First-principles data

compound  space group  method  surface energy γ [J m-2]
(001) monoclinic PdSSe surface  P21/c  r2SCAN+rVV10  0.2